First-principles data

HgO (P3221), Co substituting for Hg, 8.33% Co by HSE06 -> calculated HOMO-LUMO energy gap ΔEHL 1.492 eV, net spin magnetisation per cell 3 Bohr magnetons, maximum local spin moment 2.669 Bohr magnetons
GaAl2As2Sb (Imm2) by PBEsol (remark: doubtful) -> electron effective mass 0.35 m_0
ZnAg (Fd-3m) by PBEsol -> K0 110 GPa
Ga7Te10 (R32), Fe_Te (site 1 of 5), site fraction 1/20 by r2SCAN (remark: doubtful: it includes the strain energy of another functional's geometry) -> substitution energy E_sub 3.80 eV
MgGa2SnN4 (I-42m), Nb substituting for Sn, 1 in 4 by PET-OMat-S (machine-learned potential) -> substitution energy E_sub -2.09 eV
Zr5N5O2 (C2/m), neutral Vac_N (5-fold site), 36-atom supercell, elemental reference states by WC (remark: doubtful: it includes the strain energy of another functional's geometry) -> E_form 3.86 eV
Tl2S2Te (Cmc21), (110) surface, 5.9 Å film by HSE06 -> conduction band minimum below the vacuum level 2.63 eV
SrAg3Al2 (P6/mmm), Pd_Ag, site fraction 1/18 by vdW-DF2 -> substitution energy E_sub -1.25 eV
V5Cu (Cmmm), (010) surface, 18.0 Å thick layer by vdW-DF-cx -> workfunction 4.39 eV
Fr2BiF6 (P-3m1) by r²SCAN+SOC (remark: doubtful: the average over energy may be far from the value at the Fermi level itself, and can even change the other way) -> D(E) averaged from about 0.2 eV below to about 0.2 eV above EF 0.586 states/eV per atom
Pd2AgZn6 (P-62m), (10-10) surface, 6.4 Å thick layer by HSE06 -> D(E) averaged from about 0.2 eV below to about 0.2 eV above EF 0.371 states/eV per atom
Pd4In3 (R-3), Ag_In, site fraction 1/12 by HSEsol -> D(E) averaged from about 0.4 eV below to about 0.4 eV above EF 0.308 states/eV per atom
YSc4 (I4/mmm), (110) surface, 9.3 Å thick layer by PBEsol -> D(E) averaged from about 0.2 eV below to about 0.2 eV above EF 2.462 states/eV per atom
Bi2Se3O10 (C2/c), In_Se (4-fold site), site fraction 1/6 by PBEsol -> calculated maximum bandgap in the neighbourhood of the Fermi energy 2.528 eV, calculated HOMO-LUMO energy gap ΔEHL 0.000 eV
ZrZnGa2 (P4/mmm), neutral Vac_Zn, 32-atom supercell by vdW-DF2 -> D(E) averaged from about 0.4 eV below to about 0.4 eV above EF 0.283 states/eV per atom
MoPd2Si3 (Pmc21), (110) surface, 9.6 Å thick layer by r2SCAN -> calculated bandgap 0.00 eV
Ti3TaCo8 (P-4m2) by PBEsol -> lattice parameter along the a axis 4.649 Å, lattice parameter c 6.576 Å
MoCoNi2Si5 (I-4m2) by LDA -> D(E) averaged from about 0.2 eV below to about 0.2 eV above EF 0.429 states/eV per atom
MnFe3Ni (R3m), (11-20) surface, 4.8 Å thick layer by PBEsol (remark: doubtful) -> D(E) averaged from about 0.2 eV below to about 0.2 eV above EF 1.161 states/eV per atom, spin polarization near the Fermi level -29.46 %, maximum local spin moment 3.030 Bohr magnetons
ScTa11Nb20C16 (P3m1) by HISS -> D(E) averaged from about 0.4 eV below to about 0.4 eV above EF 0.215 states/eV per atom
A15 niobium-three-tin (Pm-3n) by WC -> calculated bandgap 0.00 eV [experiment: band gap = 0 eV (A15, a metal, no gap)]
LuFe4Ge2, (100) film, about 10 Å thick, with Pb for the outermost Ge by HSE06 -> calculated bandgap 0.00 eV
InSbGeTe4 (R3m) by HSE06 (remark: doubtful: it includes the strain energy of another functional's geometry) -> E_form -0.18 eV per atom
InGa2AsSb2 (P3m1), Se substituting for Sb (next to 1 Ga and 3 In), 1 in 8 by PBEsol -> D(E) averaged from about 0.4 eV below to about 0.4 eV above EF 0.159 states/eV per atom
Ba3TaSn2O9 (P4/mmm), neutral Ba_i, 30-atom supercell by PBEsol -> D(E) averaged from about 0.4 eV below to about 0.4 eV above EF 0.218 states/eV per atom
LaZrNi8B2 (P6/mmm), neutral B vacancy, 36-atom cell, from the pure elements by vdW-DF (remark: doubtful: it includes the strain energy of another functional's geometry) -> E_form 0.43 eV
ZrNiSi (P63mc), (11-20) surface, 4.0 Å thick layer by r2SCAN (remark: doubtful: it includes the strain energy of another functional's geometry) -> surface energy σ 2.30 J/m2
Sc4P3Te (P63/mmc), N_P (site 1 of 2), site fraction 1/18 by MS1 (remark: doubtful: it includes the strain energy of another functional's geometry) -> substitution energy E_sub 0.91 eV
TaSi2 (P3212) by LDA -> D(E) averaged from about 0.4 eV below to about 0.4 eV above EF 0.303 states/eV per atom
AgIn (P6/mmm), neutral In-on-Ag antisite, 36-atom cell, In-rich by PET-OMat-S (machine-learned potential) -> E_form 0.49 eV
MoCuAl4 (I4/mmm), In_Al, site fraction 1/16 by PBEsol -> D(E) averaged from about 0.4 eV below to about 0.4 eV above EF 0.185 states/eV per atom
ordered InP0.75Sb0.25 (P1), Pb_In (site 1 of 8), site fraction 1/16 by PBEsol (remark: doubtful: the moment doesn't fit the electron count, so bands are partly filled on this k-mesh) -> net spin magnetisation per cell 0.630 Bohr magnetons, maximum local spin moment 0.091 Bohr magnetons